Q: What does PET-OMat-S (machine-learned potential) give for VPd2Ag (space group Fmmm)?
A: The compression modulus is 138 GPa.

Task: estimate the PBEsol result for NaY₂AgSe₄ (space group P2/m).
Answer: compression modulus 54 GPa

Task: estimate the PBEsol result for HfRh₂Ga (space group I4/mmm).
Answer: compression modulus 209 GPa

Q: What does EAM (force field) give for Mo₅CuAl₂ (space group P4̄m2)?
A: The compression modulus is 184 GPa.